## InAs0.9375Sb0.0625/GaAs0.125Sb0.875 on InAs(001)
HSE06 + SOC results
conduction band lineup (second layer measured from the first layer): 0.729 eV
valence band lineup (first layer measured from the second layer): -0.454 eV
calculated energy gap of the first layer: 0.212 eV
calculated energy gap of the second layer: 0.487 eV

## NbW9 (11-1) surface [P-1, no. 2]
r²SCAN results
WF: 4.08 eV

## Si0.375Ge0.625/Ge0.90625Sn0.09375 on Si0.25Ge0.75(110)
HSE06 + SOC results
conduction band lineup (second layer measured from the first layer): -0.149 eV
valence band lineup (first layer measured from the second layer): -0.558 eV
calculated energy gap of the first layer: 0.962 eV
calculated energy gap of the second layer: 0.255 eV

## Fm-3m Pt(110) on F-43m ZnS(110)
r²SCAN+rVV10 results
remark: this method failed a lab check: work of separation
W_sep: 1.92 J/m2

## Ga7AlSb8 [F-43m, no. 216]
r²SCAN+rVV10 results
atomic volume: 28.5 Å³/atom

## Ni(001) coating on Ca-terminated CaSnO3(010)
r²SCAN+rVV10 with HSE06 band edges results
electron barrier height: 0.628 eV

## TaGe2 contact to Si(111)
r²SCAN results
interfacial energy γ: 1.23 J/m2

## GeO2(101) (P42/mnm)/BN(0001) (P63/mmc)
r²SCAN+rVV10 with HSE06 band edges results
valence band lineup (film measured from the substrate): -2.16 eV
conduction band lineup (film measured from the substrate): -3.92 eV

## BaF2(111) (Fm-3m)/ZrSe2(0001) (P-3m1)
r²SCAN+rVV10 with HSE06 band edges results
valence band lineup (film measured from the substrate): -3.12 eV
conduction band lineup (film measured from the substrate): 4.87 eV

## YB12(110) (Fm-3m) on top of GaP(110) (F-43m)
r²SCAN+rVV10 with HSE06 band edges results
remark: this method failed a lab check: a barrier's change between two metals on one substrate
electron barrier height: 0.771 eV
hole barrier height: 1.44 eV

## RbBr(100) (Fm-3m)/BaS3(001) (P-421m)
r²SCAN+rVV10 with HSE06 band edges results
valence band lineup (film measured from the substrate): -0.197 eV
conduction band lineup (film measured from the substrate): 2.71 eV

## hexagonal WO3 [P6/mmm, no. 191]
r²SCAN results
density ρ: 6.45 g/cm^3
E_hull (compound itself excluded from the hull): 48 meV/atom
crystal binding energy relative to isolated atoms: 6.39 eV/atom
experiment: WO3 (P21/c): density 7.16 g/cm³ (specific gravity), cohesive energy 2439.8 kJ/mol (standard enthalpy of atomisation at 298 K)